{"formula": "Ti₂AlC", "sg": "P6₃/mmc", "case": "Pᵢ diffusion, transition state (highest barrier) for (001) in-plane diffusion, P surrounded by 3 Al and 2 Ti, host Al off its lattice positions", "xc": "DFT-r2SCAN", "energy ħω of the lower of the two P modes transverse to the diffusion path (frozen lattice) [meV]": 28, "upper local-mode energy ħω_⊥ of phosphorus transverse to the path (frozen host) [meV]": 39}
{"formula": "NiSi", "sg": "Pnma", "case": "interstitial P, most stable site, P takes a site of Si and pushes that atom out, P next to 5 Ni and 2 Si, one Si atom moved from its own site to a site of Ni, host Ni displaced off the lattice sites", "xc": "DFT-r2SCAN", "ħω_min of the three P normal modes (frozen host) [meV]": 35, "intermediate ħω of the three localized P modes in a rigid host lattice [meV]": 42, "highest of the three localised-mode energies of phosphorus (frozen host) [meV]": 50}
{"formula": "AuAl₂", "sg": "Fm3̄m", "case": "P trapped at a vacancy of Al, 4 Au and 6 Al around the phosphorus atom", "xc": "DFT-r2SCAN", "ħω_min of the three P normal modes (frozen host) [meV]": 28, "intermediate ħω of the three localized P modes in a rigid host lattice [meV]": 28, "highest of the three localised-mode energies of phosphorus (frozen host) [meV]": 28}
{"formula": "Co", "sg": "Fm3̄m", "case": "P trapped at a vacancy, ferromagnetic, P with 12 Co neighbors", "xc": "RPBE", "ħω_min of the three P normal modes (frozen host) [meV]": 20, "intermediate ħω of the three localized P modes in a rigid host lattice [meV]": 20, "highest of the three localised-mode energies of phosphorus (frozen host) [meV]": 20}